Calculated properties

When wurtzite AlN with 12.5% Mg and 4.17% Mo on the cation sublattice (stress-free, Al40Mg6Mo2N48 SQS supercell, one configuration, monodomain) is calculated with r2SCAN meta-GGA (remark: not checked against measurements), the elastic tensor component C11 is 354 GPa, the elastic tensor component C12 is 132 GPa, the elastic tensor component C13 is 107 GPa, the elastic tensor component C33 is 294 GPa and the elastic tensor component C44 is 108 GPa.

When wurtzite GaN with Mg on 25% of the cation sites and Sn on 25% of the cation sites (stress-free, one quasi-random Ga24Mg12Sn12N48 cell, single domain) is calculated with r2SCAN meta-GGA (remark: not checked against measurements), the elastic tensor component C11 is 275 GPa, the elastic tensor component C12 is 111 GPa, the elastic tensor component C13 is 88 GPa, the elastic tensor component C33 is 282 GPa and the elastic tensor component C44 is 75 GPa.

When wurtzite GaN with Gd on 8.33% of the cation sites ((0001) film at -1% biaxial strain, one quasi-random Ga44Gd4N48 cell, single domain) is calculated with r2SCAN meta-GGA (remark: not checked against measurements), the elastic tensor component C11 is 330 GPa, the elastic tensor component C12 is 143 GPa, the elastic tensor component C13 is 110 GPa, the elastic tensor component C33 is 349 GPa and the elastic tensor component C44 is 83 GPa.

We ran r2SCAN meta-GGA on polar orthorhombic HfO2 with Ce substituting for 12.5% of the cations (biaxially strained (0%) (111) film, one Hf28Ce4O64 special quasi-random supercell, monodomain state, direction 1 the long axis and direction 3 the polar axis, with P measured from fluorite) (remark: not checked against measurements) and found that its elastic tensor component C11 is 350 GPa, its elastic tensor component C22 is 395 GPa, its elastic tensor component C33 is 391 GPa, its elastic tensor component C23 is 137 GPa, its elastic tensor component C13 is 112 GPa and its elastic tensor component C12 is 141 GPa.

When wurtzite-type ZnO with strontium substituted on 8.33% of the cation sites (stress-free, Zn44Sr4O48 SQS supercell, one configuration, monodomain) is calculated with DFT-LDA (remark: not checked against measurements), the elastic tensor component C11 is 199 GPa, the elastic tensor component C12 is 128 GPa, the elastic tensor component C13 is 117 GPa, the elastic tensor component C33 is 205 GPa and the elastic tensor component C44 is 35 GPa.

When polar Pca2₁ Hf0.5Zr0.5O2 with cation-site fractions of 6.25% La and 6.25% P (zero stress, single Hf14Zr14La2P2O64 SQS, single domain, axis 1 ∥ long axis, axis 3 ∥ P (fluorite reference)) is calculated with r2SCAN meta-GGA (remark: not checked against measurements; the polar phase is strongly distorted; a more distorted form of the stress-free polar phase is lower), the elastic tensor component C11 is 225 GPa, the elastic tensor component C22 is 295 GPa, the elastic tensor component C33 is 339 GPa, the elastic tensor component C23 is 118 GPa, the elastic tensor component C13 is 76 GPa and the elastic tensor component C12 is 116 GPa.

When orthorhombic (oIII, Pca2_1) ZrO2 with 3.12% of its oxygen sites left vacant without charge compensation ((001) film, biaxial misfit strain +2%, Zr32O62 computational cell, one domain, axis 1 longest, P defined relative to fluorite and pointing along axis 3) is calculated with r2SCAN+rVV10 (remark: not checked against measurements), the elastic tensor component C11 is 272 GPa, the elastic tensor component C22 is 346 GPa, the elastic tensor component C33 is 301 GPa, the elastic tensor component C23 is 98 GPa, the elastic tensor component C13 is 72 GPa and the elastic tensor component C12 is 86 GPa.

When wurtzite-type GaN with lanthanum substituted on 33.3% of the cation sites ((0001) film, -1% biaxial strain, one Ga32La16N48 SQS, single-domain) is calculated with r2SCAN meta-GGA (remark: not checked against measurements), the elastic tensor component C11 is 179 GPa, the elastic tensor component C12 is 104 GPa, the elastic tensor component C13 is 99 GPa, the elastic tensor component C33 is 216 GPa and the elastic tensor component C44 is 34 GPa.

When orthorhombic (oIII, Pca2_1) Hf0.25Zr0.75O2 with 6.25% of its oxygen sites left vacant without charge compensation (zero stress, single Zr24Hf8O60 SQS, single domain, axis 1 ∥ long axis, axis 3 ∥ P (fluorite reference)) is calculated with DFT (PBEsol) (remark: not checked against measurements), the elastic tensor component C11 is 354 GPa, the elastic tensor component C22 is 346 GPa, the elastic tensor component C33 is 307 GPa, the elastic tensor component C23 is 115 GPa, the elastic tensor component C13 is 110 GPa and the elastic tensor component C12 is 149 GPa.

When wurtzite ZnO with 16.7% Li and 16.7% Sc on the cation sublattice (stress-free, Zn32Li8Sc8O48 SQS supercell, one configuration, monodomain) is calculated with DFT (PBEsol) (remark: not checked against measurements), the elastic tensor component C11 is 164 GPa, the elastic tensor component C12 is 103 GPa, the elastic tensor component C13 is 89 GPa, the elastic tensor component C33 is 117 GPa and the elastic tensor component C44 is 40 GPa.

We ran HSE06 hybrid DFT on Pb-doped polar orthorhombic Hf0.5Zr0.5O2 (Pca2₁) with Pb on 3.12% of cation sites and charge-compensating vacancies on 1.56% of O sites (zero stress, single Zr16Hf15PbO63 SQS, single domain, axis 1 ∥ long axis, axis 3 ∥ P (fluorite reference)) (remark: not checked against measurements) and found that its elastic tensor component C11 is 346 GPa, its elastic tensor component C22 is 382 GPa, its elastic tensor component C33 is 382 GPa, its elastic tensor component C23 is 122 GPa, its elastic tensor component C13 is 96 GPa and its elastic tensor component C12 is 128 GPa.

When wurtzite-type AlN with ytterbium substituted on 33.3% of the cation sites (stress-free, Al32Yb16N48 SQS supercell, one configuration, monodomain) is calculated with DFT (PBEsol) (remark: not checked against measurements), the elastic tensor component C11 is 262 GPa, the elastic tensor component C12 is 135 GPa, the elastic tensor component C13 is 125 GPa, the elastic tensor component C33 is 208 GPa and the elastic tensor component C44 is 81 GPa.